Computed values

formula & symmetry & functional & lightness (L*) & a* value & CIE 1976 b* coordinate & C* (CIELAB color) \\
\hline
PtBi2 & P31m & r2SCAN+rVV10 & 83 & -1 & 1 & 1 \\
Sr2Sc2Bi2P & I4/mmm & r2SCAN+rVV10 & 68 & 2 & -6 & 7 \\
ScNiCuSn & F$\bar{4}$3m & DFT-r2SCAN & 75 & 6 & 6 & 9 \\
Zr6CN & P-31c & DFT-r2SCAN & 78 & -3 & 7 & 8 \\
ScTiPdPt & F$\bar{4}$3m & DFT-r2SCAN & 72 & 9 & 26 & 27 \\
ScFe$_{3}$B$_{2}$ & P6/mmm & DFT-r2SCAN & 80 & -1 & 8 & 8 \\
Hf$_{2}$Co$_{3}$Si & P6$_{3}$/mmc & DFT-r2SCAN & 79 & 3 & 2 & 3 \\
Tb$_{3}$Cu$_{4}$Si$_{4}$ & Immm & DFT-r2SCAN & 74 & 2 & -1 & 2 \\
ZrCr$_{2}$ & I4$_{1}$/amd & DFT-r2SCAN & 80 & -2 & 4 & 4 \\
Zr$_{2}$Ga$_{3}$Al$_{3}$ & Pmmm & DFT-r2SCAN & 75 & 4 & -3 & 6 \\
Mg$_{8}$Zn$_{2}$In & Immm & DFT-r2SCAN & 92 & 0.00 & -1 & 1 \\
SrAg4As2 & R-3m & DFT-r2SCAN & 75 & -2 & 5 & 5 \\